Simulation summary

We ran optB88-vdW on Sn3Ge2C (P3m1) (-2.4% biaxial strain in the (0001) plane) and found that its average volume per atom is 24 Å^3/atom.

We ran PBE on LiInO2 (I41/amd) (+1.2% biaxial strain in the (001) plane) and found that its elastic strain energy is 1.750 meV atom⁻¹ and its mean in-plane stress (negative in compression) is 2.114 GPa.